Computed values

Formula & Space group & System & Method & Remark & Isotropic component of the aluminum-27 hyperfine interaction [MHz] & b(²⁷Al) = (A_∥ − A_iso)/2 [MHz] \\
\hline
wurtzite AlN & P63mc, No. 186 & vacancy–sulfur complex (V_N–S_N), charge -1, spin 1/2, about C1 symmetry, nucleus: Al with 2 N at 1.97 to 2.00 Å, 1 S at 2.33 Å and 1 Al at 2.45 Å, 2.81 Å from the atom with the most spin & PBEsol on HSE06 geometries & the isotropic part lacks core polarization & 0.51 & 11.2 \\
alpha-Al2O3 & - & tantalum substitutional on aluminum (Ta_Al), charge -1, spin 3/2, about C3 symmetry, nucleus: Al with 6 O at 1.79 to 2.01 Å, 3.24 Å from the atom with the most spin, mean of 3 alike & PBEsol on HSE06 geometries & the isotropic part lacks core polarization & 5.55 & 0.44 \\